Compound & Case & Method & Remark & (+2/+1) charge transition level above the VBM of In₀.₅Ga₀.₅As [eV] \\
\hline
an O vacancy near the interface of Al2O3 on As-terminated In0.5Ga0.5As(001) & 5.2 Å into the amorphous Al2O3 from interface 1, the upper As-terminated (001) face of In0.5Ga0.5As against Al2O3 & TASK & one site in one model; one charge is only metastable; a lower structure may be missing; the same calculation in HSE06 missed its lab check & 0.93 \\